Computed values

PET-OMat-S (machine-learned potential) run on tetragonal ordered Cs0.5K0.5NaSe0.5Te0.5 (space group P4mm) finished: C44 = 7.89 GPa, formation energy referenced to the P4mm phases of K2Na2SeTe and Cs2Na2SeTe = 7.384 meV atom⁻¹, Poisson's ratio (Voigt–Reuss–Hill average) = 0.271, polycrystalline P-wave velocity = 2.837 km/s, transverse acoustic velocity v_T in polycrystalline form = 1.591 km/s, θ_D^el = 160.1 K
PET-OMat-S (machine-learned potential) run on rhombohedral ordered Mg0.25Zn0.75InAsSe (space group R3m) finished: C44 = 20.32 GPa, max. Γ phonon freq. (computed cell) = 277.5 cm⁻¹, formation energy referenced to the R3m phases of ZnInAsSe and MgInAsSe = 1.535 meV atom⁻¹, Poisson's ratio (Voigt–Reuss–Hill average) = 0.294, polycrystalline P-wave velocity = 4.017 km/s, transverse acoustic velocity v_T in polycrystalline form = 2.171 km/s
MACE-MPA-0 (machine-learned potential) run on hexagonal NbIr3 intermetallic (space group P63/mmc) finished: C44 = 134.7 GPa, Poisson's ratio (Voigt–Reuss–Hill average) = 0.294, polycrystalline P-wave velocity = 5.640 km/s, transverse acoustic velocity v_T in polycrystalline form = 3.045 km/s, θ_D^el = 409.3 K
PET-OMat-S (machine-learned potential) run on tetragonal CrCo5Ga4 intermetallic (space group P4/mmm) finished: C44 = 106.6 GPa, Poisson's ratio (Voigt–Reuss–Hill average) = 0.319, polycrystalline P-wave velocity = 5.586 km/s, transverse acoustic velocity v_T in polycrystalline form = 2.881 km/s, θ_D^el = 420.4 K